Calculated properties

Compound, Space group, System, Theory, Remark, Mean radial shift ⟨Δr⟩ of the defect's first neighbours (negative if inward) [Å], Largest atomic shift in the host crystal [Å]
Zn2GeO4, R-3, "neutral Ge vacancy, 42-atom cell", r2SCAN meta-GGA, -, -0.252, 1.602
IrRhCuSi, F-43m, "neutral Cu-on-Rh antisite, 32-atom cell", r2SCAN meta-GGA, -, -0.009, 0.059
ZrPt2Se4Te2, P3m1, "neutral zirconium vacancy, supercell of 36 atoms", r²SCAN+D3(BJ), -, 0.068, 0.327
La2Pd2PAsO2, P4mm, "neutral La vacancy (site 1 of 2), 32-atom cell", r2SCAN meta-GGA, -, 0.280, 0.283
ZrPtSe2Te2, P3m1, "neutral zirconium vacancy (next to 6 Se), supercell of 36 atoms", r²SCAN+rVV10, -, 0.068, 0.517
Sn4S3Se2Te3, P3m1, "neutral selenium vacancy (site 2 of 2), supercell of 36 atoms", r²SCAN+D3(BJ), doubtful: a reported test of magnetic order or of stability may not show what is said of it, -0.471, 1.354
Hf3TaSe8, P-3m1, "neutral hafnium vacancy (site 2 of 2), supercell of 36 atoms", r²SCAN+D3(BJ), -, -0.057, 0.090
Pd4Ag3Te, I4/mmm, "neutral silver antisite on the palladium site, supercell of 32 atoms", r2SCAN meta-GGA, -, 0.023, 0.113